{"compound": "C2 P2 Ti3 V1", "space_group": "P3m1", "method": "PBEsol", "B_0 [GPa]": 210}
{"compound": "Ga4 Mg1 Sr1", "space_group": "P6̄m2", "system": "(112̄0) slab, slab thickness = 6.6 Å", "method": "PBEsol", "computed E_g [eV]": 0.0}